Computed values

When gaseous SiI(NMe2)3⁺ (doublet, cation of: tris(dimethylamino)iodosilane) is calculated with ωB97X-D3(BJ), the largest N-Si-N angle is 111 degrees.